{"compound": "MgLiSn", "space_group": "F-43m", "method": "GGA-PBEsol", "average DOS within approximately ±0.2 eV of the Fermi level [states/eV per atom]": 0.426, "average Fermi velocity [10⁵ m/s]": 8.384}
{"compound": "silver tetrathiophosphate", "space_group": "Pmn2_1", "system": "(100) surface plane, 7.5 Å film", "method": "r²SCAN", "electron affinity [eV]": 3.45}
{"compound": "Cd2Zn2TeSe3", "space_group": "Fmm2", "method": "GGA-PBE", "E_f [eV atom⁻¹]": -0.59}
{"compound": "HfWO4", "space_group": "P4/mmm", "system": "(101) surface plane, 5.8 Å film", "method": "GGA-PBE", "average nearest-neighbor distance ⟨d_NN⟩ [Å]": 2.104, "film thickness (nucleus to nucleus) [Å]": 4.390, "smallest interatomic separation [Å]": 2.027}